Simulation summary

Within VASP (PBE), zinc-blende SiC(111) with 66.7% F and 33.3% Cl coverage on the Si face is found to have an E_grafting of -0.929 eV per site and an IE of 7.58 eV.
Within r2SCAN+rVV10, Te₂Br (ditellurium bromide) (P4/nmm, no. 129) is found to have a calculated density of 5.43 g/cm³, an energy relative to the most stable decomposition products of 76 meV/atom, a cohesive energy of 2.27 eV/atom and a DOS(E_F) of 0.26 per eV per atom. Experimentally, Te2Br (Pnma) has a density of 5.61 g/cm³ (single crystal, observed density, direct density measurement).